Formula & Symmetry & Case & Functional & Remark & Result \\
\hline
V_S near the a-SiO₂/1L-MoS₂ interface & - & 1.5 Å into the monolayer MoS2 from interface 2, at a site bonded to 3 Mo, Fermi level at the VBM of monolayer MoS2, against orthorhombic S8 & HSE06+D3(BJ) & one site in one model; the defect moves or rebonds away from this site; not converged with the cell's size; not checked against measurements & formation energy, charge state +1 3.19 eV \\
gas-phase reaction InF3(PH3) → InF3 + PH3 & - & - & ωB97M-V//PBE0-D3(BJ) & this method missed its lab check & bond dissociation enthalpy, ΔH_298 80.4 kJ/mol; reaction Gibbs free energy at 298 K and 1 bar 43 kJ/mol; reaction Gibbs free energy at 500 K and 1 bar 15 kJ/mol; reaction Gibbs free energy at 700 K and 1 bar -12 kJ/mol \\
gaseous RuI(CO) & - & name: carbonyliodoruthenium & B2GP-PLYP-D3(BJ)//ωB97X-D3(BJ) & not checked against measurements; probably a little low, as the bonds to iodine come out too short & vertical detachment energy (VDE) of the anion 2.97 eV \\
a Ga dangling bond (backed by three N) near the interface of Si3N4 on the polar faces of GaN & - & 0.6 Å into the GaN from interface 1, the Ga face, (0001), of GaN against Si3N4 & HSE & one site in one model; a metastable level; this method failed its lab check on Si and SiC & (+1/0) charge transition level above the VBM of GaN 2.65 eV \\
rutile tin dioxide & P4₂/mnm, tetragonal & Ti_Sn, in its lowest form at each charge & DD-r2SCAN & the supercell may bias an open shell's anisotropy; not checked against measurements & algebraically smallest eigenvalue of Pij, the elastic dipole tensor, in the +1 charge state with EF at the valence-band edge (positive if the crystal expands) -9.5 eV; intermediate principal value of the force dipole tensor (elastic dipole, positive for dilation of the crystal) in the +1 charge state, EF at the valence band top -6.1 eV; largest principal elastic dipole component, q = +1, Fermi level referenced to and set at the VBM (positive sign for lattice dilation) 1.3 eV \\
magnesium replacing gallium paired with oxygen replacing nitrogen at the 180-degree domain wall on (101̄0) in wurtzite GaN & - & the zigzag inversion boundary IDB*, charge 0, defect at (0.333, 0.667, 0) and (-0.333, 0.333, 0) of the non-polar parent's cell, one defect per 99 Å² of wall & HSE06 on r2SCAN+rVV10 geometries & not checked against measurements & Eb to the domain wall (positive if attractive) 0.294 eV; absolute domain-to-domain energy difference of the defect 0.000 eV \\
zinc telluride (ZnTe) & F4̄3m, cubic & Sb_Zn & r2SCAN+rVV10 with HSE06 band edges & spin-orbit coupling matters here, and is left out & transition level ε(+/0) measured from the VBM 1.30 eV; transition level ε(+/0) measured down from the CBM 1.02 eV; transition level ε(0/-) measured from the VBM 1.69 eV; transition level ε(0/-) measured down from the CBM 0.63 eV \\
SiICH₃/TiSi(210) (Si termination, lattice parameters b < c < a) & - & - & r2SCAN+rVV10//rev-vdW-DF2 & the same calculation in rev-vdW-DF2 missed its lab check; some starts fell apart, so it may be short-lived & formation energy ΔEf with respect to gaseous CH₄, SiH₄, HI and H₂ -1.52 eV \\
isolated neutral S–S diatomic system & - & lowest electronic state found, relative to the separate atoms & scalar-relativistic LDA & not checked against measurements & interatomic potential at 1 Å 67.46 eV; interatomic potential at 1.1 Å 40.53 eV; interatomic potential at 1.2 Å 22.43 eV; interatomic potential at 1.3 Å 10.74 eV; interatomic potential at 1.4 Å 3.412 eV; interatomic potential at 1.5 Å -1.053 eV \\
amorphous InGaZnO4 (cooled at 270 K/ps) & - & O atom (bonded to 1 In and 2 Ga; 2.58 Å from the defect) at an O vacancy (charge 0; the missing O was bonded to 1 In, 2 Ga and 1 Zn; nearest metals Ga at 1.5 Å, Zn at 1.7 Å, Ga at 2.4 Å, In at 2.5 Å and In at 3.5 Å) & LAK on r2SCAN geometries & such values missed their lab check; a learned potential made the glass & C_Q(¹⁷O) 4.98 MHz \\
a C dangling bond (backed by three C, a C on a Si site of the top layer) near the interface of SiO2 on the polar faces of 4H-SiC (model 4) & - & 0.9 Å into the 4H-SiC from interface 1, the Si face, (0001), of 4H-SiC against SiO2, total charge 0, reaction: C• + H2S → C-SH + H & r²SCAN & one path at one site in one model; the released atom ends up bonded, not free; not checked against measurements & IS energy referenced to the separated reactants, neutral dangling bond and gas-phase H₂S 1.17 eV; relative energy of the transition state (zero: separated neutral dangling bond and H₂S gas molecule) 2.21 eV; ΔEFS vs. DB⁰ + H₂S(g) -0.09 eV \\
cleavage of chlorine from surface-bound RuCl₂(CO), with RuCl(CO) and Cl both staying adsorbed, on RuAl(100) terminated by aluminum & - & - & rev-vdW-DF2 & this method missed its lab check & activation barrier relative to the adsorbed reactant 0.14 eV \\